Calculated properties

[PBEsol on rescaled r²SCAN geometries] tantalum monoarsenide [I41md], free-standing 1.17 nm thick (001) film, 8 atomic layers, unlike faces with the top one Ta-terminated, with 8.4 H atoms/nm² adsorbed in an ordered layer on the top face: DOS(EF) normalised by the number of atoms in the conductor = 0.487 states/(eV atom)
[LDA on PBEsol geometries] copper dialuminide [I4/mcm], randomly placed Sb atoms on Al sites, 11.9 per 100 lattice sites, or 18% of the Al sites (remark: not fully relaxed): Fermi-level DOS per atom = 0.28 states/(eV atom)
[RPBE on rescaled r²SCAN geometries] rhenium [P63/mmc], free-standing 0.63 nm thick (10-11) film, 6 atomic layers, both faces Re-terminated and cut 0.35 Å above the next layer: Fermi-level DOS per atom = 1.16 states/(eV atom)
[LDA on PBEsol geometries] RuAl [Pm-3m], randomly placed Hf atoms on Al sites, 11.8 per 100 lattice sites, or 24% of the Al sites: Fermi-level DOS per atom = 0.77 states/(eV atom)
[LDA on PBEsol geometries] copper [Fm-3m], randomly placed Mo atoms on Cu sites, 2.9 per 100 lattice sites, begun with parallel moments (remark: relaxed without spin): Fermi-level DOS per atom = 0.36 states/(eV atom)
[r²SCAN on PBEsol geometries] iridium [Fm-3m], randomly placed F atoms on Ir sites, 12.0 per 100 lattice sites (remark: the lattice partly rebuilt itself on relaxing): Fermi-level DOS per atom = 0.85 states/(eV atom)
[LDA on PBEsol geometries] amorphous solid Ru35Nb65, melt-quenched (remark: not fully relaxed; a learned potential made the glass): g(EF) = 0.96 states/(eV atom)
[PBEsol on rescaled r²SCAN geometries] NiAl [Pm-3m], free-standing 5.06 nm thick (110) film, 25 atomic layers: Fermi-level DOS per atom = 0.411 states/(eV atom)
[RPBE on rescaled r²SCAN geometries] Al3Ir [P63/mmc], free-standing 0.82 nm diameter [0001] nanowire, 27 atoms per repeat, as Al20Ir7 (remark: partly reconstructed from the ideal cut): Fermi-level DOS per atom = 0.313 states/(eV atom)
[PBEsol + non-self-consistent spin-orbit coupling on rescaled r²SCAN geometries] tantalum(IV) carbide [Fm-3m], free-standing 1.11 nm thick (110) film, 7 atomic layers: Fermi-level DOS per atom = 0.360 states/(eV atom)
[RPBE on rescaled r²SCAN geometries] osmium monosilicide [Pm-3m], free-standing 0.56 nm diameter [110] nanowire, 8 atoms per repeat, as Os4Si4: Fermi-level DOS per atom = 0.627 states/(eV atom)
[PBEsol on rescaled r²SCAN geometries] Pt2Al3 [P-3m1], free-standing 1.17 nm thick (10-10) film, 10 atomic layers, both faces Al-terminated: Fermi-level DOS per atom = 0.161 states/(eV atom)
[PBEsol] Co [P63/mmc], randomly placed interstitial N atoms, 12.0 per 100 lattice sites, begun with parallel moments: Fermi-level DOS per atom = 0.97 states/(eV atom)
[PBEsol on rescaled r²SCAN geometries] Pd2Al3 [P-3m1], free-standing 0.44 nm diameter [0001] nanowire, 5 atoms per repeat, as Al3Pd2: Fermi-level DOS per atom = 0.305 states/(eV atom)
[LDA on PBEsol geometries] cobalt disilicide [Fm-3m], antisite disorder, long-range order parameter 0.74, where 1 is ordered and 0 random, begun with parallel moments (remark: not fully relaxed): Fermi-level DOS per atom = 0.43 states/(eV atom), energy per atom relative to the perfect crystal = 0.206 eV per atom
[r2SCAN] niobium monoarsenide [I41md], free-standing 1.13 nm thick (112) film, 10 atomic layers, unlike faces with the top one Nb-terminated, with 3.2 F atoms/nm² adsorbed in an ordered layer on the top face (remark: magnetic here, unlike the bulk, perhaps spuriously; functionals differ widely on its moments): DOS(EF) normalised by the number of atoms in the conductor = 0.158 states/(eV atom)